Computed values

r2SCAN+rVV10 run on a-SiO₂ slab with 4.1 surface OH per nm², reaction O-H* + TaCl5 → O-TaCl4* + HCl, surface cell area 1.45 nm² (remark: one patch of a glass that a learned potential made; the slab has a lower form) finished: length of the Ta-O bond created by the reaction, measured in the product = 1.90 angstrom
r2SCAN+rVV10 run on (2×1) oxygen-covered Mo(110) surface (½ ML in threefold sites), reaction aniline → NHPh* + H* (by N-H scission, with the H going to the surface's O), surface cell area 1.12 nm² finished: dTS(H–O) of the bond formed in the reaction = 1.11 angstrom, dTS(N–H) of the bond cleaved in the reaction = 1.41 angstrom, lower bound on the saddle-point imaginary frequency = 519 cm^-1
transition-state theory on r2SCAN+rVV10 run on amorphous Si₃N₄ with 4.3×10¹⁴ cm⁻² NH₂ and 4.3×10¹⁴ cm⁻² NH, reaction NMe3 → C3H9N* (in which the surface's N-Si bond parts; NMe3 = trimethylamine), 10 Pa gas pressure, 1.16 nm² cell (remark: this method missed its lab check on sticking probabilities; its edge-sharing tetrahedra may be unusually reactive; one patch of a glass that a learned potential made; the slab has a lower form) finished: Arrhenius activation energy referenced to the adsorbed state at 250 °C = 1.27 eV, log10 of the first-order pre-exponential factor for reaction of the adsorbed species in s⁻¹ at 250 °C = 11.2, base-10 logarithm of the unimolecular rate constant from the adsorbed state in s⁻¹ at 250 °C = -1.0, log10 of the gross forward rate per site in s⁻¹ at 250 °C, not corrected for the reverse reaction = -8.0
harmonic transition-state theory on r2SCAN+rVV10//rev-vdW-DF2 run on CHOH* → COH* + H* on the Mo/N-terminated β-Mo₂N(001) surface (remark: the same calculation in rev-vdW-DF2 missed its lab check on barriers; only an estimate, as no saddle converged) finished: log10(k_rev/s⁻¹) at 300 °C, per site at unit coverages = 5.5